DFT results

GeAs2O7 (P21/c), (100) surface, atoms: as cut
functional: r²SCAN+rVV10
depth of the valence band maximum below the vacuum level in semilocal DFT: 8.91 eV
semi-local DFT electron affinity (EA): 5.32 eV